Simulation summary

Compound & Space group & System & Theory & Result \\
\hline
Cs$_{3}$Mg$_{3}$Br$_{7}$Cl$_{2}$ & C2/m & - & PBEsol+D3(BJ) & formation energy -2.15 eV per atom \\
TaAsO$_{5}$ & P4/nmm & neutral point defect V$_{O}$ (next to 2 Ta), relative to the pure elements, supercell of 28 atoms & MACE-MPA-0 (machine-learned potential) & formation energy 4.49 eV \\
Ge$_{7}$Sn & P3m1 & point defect As$_{Ge}$ (site 6 of 7), 1-in-28 replacement & LDA & calculated gap between filled and empty levels 0.000 eV \\
CuGaPCl & R3m & (11-20) surface, 5.8 Å film & PBE & electron affinity 4.30 eV \\
RhCuAl$_{4}$ & I422 & neutral point defect Al$_{Cu}$, supercell size: 24 atoms & PBE & mean outward shift of the defect site's first shell of neighbours 0.073 Å; largest shift of a host atom 0.123 Å \\
TiVSi4 & F222 & (110) surface, 4.1 Å film & PBE & density of states within about 0.2 eV of the Fermi level 0.763 states/eV per atom \\
Mg$_{2}$Ag$_{5}$ & C2/m & - & PBE & lattice constant a 9.355 Å; lattice constant b 4.109 Å; lattice constant c 6.623 Å; density 7.730 g/cm³; mean distance to the nearest neighbour 2.900 Å; β of the conventional cell 97.19 ° \\
Ru$_{2}$Pt & Immm & (010) face, film thickness 5.7 Å & r²SCAN & surface energy 3.03 J/m² \\